DFT results

Calculations on CaMgBiI (space group R-3m) with HSE06+D3 yield a cell volume per atom of 35 Å³/atom.
With r²SCAN, we obtain for MgScPt (space group Cmcm) (-3% (001) biaxial strain) a cell volume per atom of 18 Å³/atom.